DFT results

crystal & space group & system & theory & formation enthalpy [eV per atom] \\
\hline
orthorhombic TlVO$_{3}$ & Pbcm & - & DFT (r2SCAN) & -2.10 \\
BaCu4Se3 & Cmcm & - & DFT (r2SCAN) & -0.71 \\
rhombohedral K$_{2}$HfI$_{6}$ & R$\bar{3}$ & - & r2SCAN+rVV10 & -1.34 \\
hexagonal NbRhSn & P6$_{3}$/mmc & nonmagnetic calculation & DFT (r2SCAN) & -0.40 \\